DFT-PBE predicts that RuCuAl4 in P2_1/m, No. 11 (+3% strain applied along the [001] axis) has a N(E) within ~0.4 eV of EF of 0.410 states/eV per atom. DFT-PBEsol gives CaMgTe2Se8 in I-4, No. 82 a N(E) within ~0.4 eV of EF of 0.472 states/eV per atom. DFT-PBEsol predicts that YFeNi4Se8 in F-43m, No. 216 has a N(E) within ~0.4 eV of EF of 0.696 states/eV per atom, a maximum site-projected spin moment of 2.881 μ_B and a spin polarization near the Fermi level of 26.45 %. DFT-r2SCAN predicts that Au3Cu3Sn5Bi in P3m1, No. 156 has a N(E) within ~0.4 eV of EF of 0.346 states/eV per atom.